First-principles data

Q: What does PBEsol ΔSCF on r2SCAN+rVV10 geometries give for a surface Al atom (bonded to 5 O; 2.4 Å below the adsorbate-free surface's top heavy atom) beside intact adsorbed AlCl3 on bare amorphous Al2O3 (coverage 0.90 per nm²) (remark: its lab check passed, but had no case like this; one small patch, and a learned potential made the glass; partly dissociated, with a bond stretched by over 18%; a bond of the surface opens)?
A: The Al 2p3/2 chemical shift referenced to the substrate's own Al 2p3/2 line is 0.44 eV.

Task: estimate the HSE06 ΔSCF on r2SCAN+rVV10 geometries result for a surface Al atom (bonded to 3 N; 2.0 Å below the adsorbate-free surface's top heavy atom) beside intact adsorbed HNMe2 on AlN(0001), with three F for every four top Al atoms (coverage 1.00 per nm²) (remark: its lab check passed, but had no case like this; the slab has an unscreened polarization field; the slab's own field lowers the top's lines by roughly 0.55 eV against the substrate's; a bond of the surface opens).
Answer: Al 2p3/2 chemical shift referenced to the substrate's own Al 2p3/2 line 0.70 eV